Simulation summary

compound & symmetry & case & theory & remark & result \\
\hline
SiSSe & Ima2 & at 6 GPa & DD-r2SCANH & - & calculated smallest valence-to-conduction band gap at the same k-point 3.728 eV \\
ZrRuRhZn & Pmmm & - & r2SCAN+rVV10 & - & density of states within about 0.2 eV of the Fermi energy 0.505 states/eV per atom; mean magnitude of the group velocity on the Fermi surface 4.307 10⁵ m/s \\
Bi2PS & R-3m & - & PET-MAD-S 1.6 (machine-learned potential) & doubtful: it relaxed to a cell whose proportions differ from the given one's by over 8% & lowest zone-centre optic mode frequency (negative when imaginary) 61.28 cm⁻¹ \\
MnIn & P6/mmm & - & r²SCAN & - & ΔH_f -0.02 eV atom⁻¹ \\